Simulation summary

At the r²SCAN+rVV10 level, C10H8CdCl2N2 (space group C2/c, No. 15) shows an electron mass (at 5° from the normal to the ab plane) of 2.3 m_e, an electron mass (at 5° from a) of 8.4 m_e and an electron mass (along b) of 18 m_e.
According to r²SCAN+U+rVV10, Tl3CuBr9 (space group Cc) has a magnetisation of 0.027 T.
At the r²SCAN+rVV10 level, C14H6Dy2K2O18 (space group P-1, No. 2) (remark: 4f levels left out) shows an energy above hull of 98 meV/atom and a density of 3.01 g/cm³.
According to r2SCAN, RbCdAsO4 (space group P21/m) has an electron density of states mass of 0.43 m_e, an effective density of conduction states at 300 K of 7.2e+18 per cm³, a distance to the next conduction band of 2.78 eV, a hole mass of 11 m_e, a hole density of states mass of 13 m_e and an effective density of valence states at 300 K of 1.2e+21 per cm³.
According to r²SCAN+rVV10, Bi2PtTe (space group R-3m, No. 166) has an electrons per atom (filled shells, Te 5s) of 1.9, a band centre from the Fermi level (filled shells, Te 5s) of -11.14 eV, an electrons per atom (filled shells, Te 5p) of 4.2 and a band centre from the Fermi level (filled shells, Te 5p) of -2.68 eV.
At the r2SCAN level, CoMn3Si (space group P2_13, No. 198) shows a bulk modulus of 131 GPa.
According to r2SCAN, B2 RhY (space group Pm-3m, No. 221) has an electrons per atom (filled shells, Y 4d) of 2.0, a band centre from the Fermi level (filled shells, Y 4d) of -2.55 eV, an electrons per atom (filled shells, Rh 4d) of 8.4 and a band centre from the Fermi level (filled shells, Rh 4d) of -2.47 eV.
According to r2SCAN, Al12PdCa2 (space group P4/nbm, No. 125) has a mean interband ε2 from 800 to 2500 nm of 41.